First-principles data

Within r²SCAN+U, NaV6O11 in Cmc21 is found to have an a-axis electron effective mass of 7.1 m_e, an electron m* (∥ c) of 7.2 m_e and an electron m* (∥ b) of 37 m_e. CuBi2SbO6 in P21/c, #14 was studied in DFT-r2SCAN, where its conduction-band effective mass at 5° from [10−1] equals 0.61 m_e, its electron m* (∥ b) equals 1.1 m_e and its conduction-band effective mass at 24° from [101] equals 1.2 m_e. Within r²SCAN+U, Sr2Fe2P3O12F2 in P-1, #2 is found to have a m_e* at 5° from b of 1.9 m_e and an electron effective mass m_e* at 7° from a of 21 m_e. LaGeO3Cl in C2/m, #12 was studied in DFT-r2SCAN, where its electron effective mass m_e* at 9° from a equals 0.61 m_e, its electron m* (∥ b) equals 0.66 m_e and its electron m* at 9° relative to the a–b plane normal equals 1.5 m_e. Tl3PO4 in P63 was studied in DFT-r2SCAN, where its electron eff. mass (ab plane) equals 0.77 m_e and its electron m* (∥ c) equals 0.43 m_e. AgBr5 in P21/m, #11 was studied in r²SCAN+rVV10, where its electron m* (∥ b) equals 0.84 m_e, its conduction-band effective mass at 10° from [10−1] equals 2.3 m_e and its conduction-band effective mass at 4° from [101] equals 5.4 m_e. K3ReS4 in Cmc21 was studied in r²SCAN+rVV10, where its a-axis electron effective mass equals 1.6 m_e, its electron m* (∥ b) equals 1.7 m_e and its electron m* (∥ c) equals 2.0 m_e. V2Zn3TeO10 in P21/c, #14 was studied in DFT-r2SCAN, where its conduction-band effective mass at 3° from [101] equals 3.1 m_e and its effective electron mass m*_e (∥ [10−1]) equals 5.2 m_e. C10H9Cl2NO3 in P-1, #2 was studied in r²SCAN+rVV10, where its conduction-band effective mass at 12° from [1−10] equals 5.4 m_e, its electron effective mass m_e* at 18° from a equals 13 m_e and its electron m* at 5° relative to the a–b plane normal equals 35 m_e. Within r²SCAN+U, Ti2YLaO6 in Pmc21, #26 is found to have an electron m* (∥ c) of 1.7 m_e and an electron m* (∥ b) of 1.9 m_e. OsNaO3 in Pnma, #62 was studied in DFT-r2SCAN, where its electron m* (∥ b) equals 0.52 m_e, its a-axis electron effective mass equals 0.53 m_e and its electron m* (∥ c) equals 0.55 m_e. Within r²SCAN+rVV10, TcCaCl6 in C2/m, #12 is found to have an electron m* at 19° relative to the a–b plane normal of 6.4 m_e, an electron m* (∥ b) of 7.7 m_e and an electron effective mass m_e* at 19° from a of 15 m_e.